Task: estimate the PET-MAD-S 1.6 (machine-learned potential) result for LiRhS2 in #166.
Answer: G_H 34.01 GPa, Hill-averaged Young's modulus 87.92 GPa, elastic constant C11 157.8 GPa, elastic constant C12 61.03 GPa, elastic constant C13 47.27 GPa and elastic constant C33 69.78 GPa

Task: estimate the PET-OMat-S (machine-learned potential) result for BeZn3S4 in P-43m.
Answer: G_H 39.40 GPa, Hill-averaged Young's modulus 100.4 GPa, elastic constant C11 108.7 GPa, elastic constant C12 56.86 GPa, elastic constant C44 52.19 GPa and Poisson's ratio (Voigt–Reuss–Hill average) 0.274

Task: estimate the GGA-PBEsol result for Lu3Sc3TaO12 in R3.
Answer: G_H 68.51 GPa, Hill-averaged Young's modulus 181.1 GPa, maximum zone-centre phonon frequency ω_max of the modelled cell 773.0 cm⁻¹, alloy formation enthalpy from the R-3 parent compounds Sc6TaO12 and Lu6TaO12 8.387 meV per atom, Poisson's ratio (Voigt–Reuss–Hill average) 0.322 and longitudinal sound speed in the polycrystalline material 5.863 km s⁻¹

Q: What does rVV10 give for ordered Ba0.5Sr0.5Ge2Sb2 in #10?
A: The G_H is 21.03 GPa, the Hill-averaged Young's modulus is 52.86 GPa and the Poisson's ratio (Voigt–Reuss–Hill average) is 0.257.

Task: estimate the PET-OMat-S (machine-learned potential) result for MnAlH6 in #148.
Answer: G_H 29.86 GPa, Hill-averaged Young's modulus 59.82 GPa, elastic constant C11 55.66 GPa, elastic constant C12 -2.89 GPa, elastic constant C13 5.35 GPa and elastic constant C33 53.28 GPa

Q: What does PET-OMat-S (machine-learned potential) give for CoFePt2 in #119 (remark: not the ground state)?
A: The G_H is 74.07 GPa, the Hill-averaged Young's modulus is 187.1 GPa, the elastic constant C11 is 170.4 GPa, the elastic constant C12 is 112.4 GPa, the elastic constant C13 is 98.60 GPa and the elastic constant C33 is 232.6 GPa.

Q: What does PET-OMAD-S (machine-learned potential) give for ordered Hg0.5Cd0.5Se0.5Te0.5 in #24?
A: The G_H is 12.78 GPa, the Hill-averaged Young's modulus is 35.01 GPa, the Poisson's ratio (Voigt–Reuss–Hill average) is 0.369, the longitudinal sound speed in the polycrystalline material is 2.998 km s⁻¹, the transverse sound velocity v_t of the polycrystalline aggregate is 1.364 km s⁻¹ and the θ_D from the mean sound velocity is 145.1 K.

Task: estimate the GGA-PBEsol result for KAs4O6I in #191.
Answer: G_H 16.51 GPa, Hill-averaged Young's modulus 43.21 GPa, elastic constant C11 144.2 GPa, elastic constant C12 52.53 GPa and elastic constant C13 8.50 GPa

Task: estimate the MACE-MPA-0 (machine-learned potential) result for MgAgPtZn in F-43m.
Answer: G_H 21.52 GPa, Hill-averaged Young's modulus 60.24 GPa, elastic constant C11 104.1 GPa, elastic constant C12 97.48 GPa, elastic constant C44 56.90 GPa and Poisson's ratio (Voigt–Reuss–Hill average) 0.399

Q: What does PET-MAD-S 1.6+D3(BJ) (machine-learned potential) give for HgZn5Se6 in #156?
A: The G_H is 24.94 GPa, the Hill-averaged Young's modulus is 65.72 GPa, the elastic constant C11 is 92.42 GPa, the elastic constant C12 is 44.22 GPa, the elastic constant C13 is 38.61 GPa and the elastic constant C33 is 113.9 GPa.

Task: estimate the GGA-PBEsol result for ordered In0.125Ga0.875Sb in #216.
Answer: G_H 26.96 GPa, Hill-averaged Young's modulus 68.46 GPa, elastic constant C11 76.02 GPa, elastic constant C12 36.26 GPa, elastic constant C44 33.07 GPa and maximum zone-centre phonon frequency ω_max of the modelled cell 210.6 cm⁻¹

Q: What does PET-OMAD-S (machine-learned potential) give for ordered Mg0.25Zn0.75S0.25Te0.25Se0.5 in #25?
A: The G_H is 22.76 GPa, the Hill-averaged Young's modulus is 60.11 GPa, the maximum zone-centre phonon frequency ω_max of the modelled cell is 303.8 cm⁻¹, the alloy formation enthalpy from the Pmm2 parent compounds MgZn3SSe3 and MgZn3STe3 is 10.76 meV per atom, the Poisson's ratio (Voigt–Reuss–Hill average) is 0.321 and the longitudinal sound speed in the polycrystalline material is 4.275 km s⁻¹.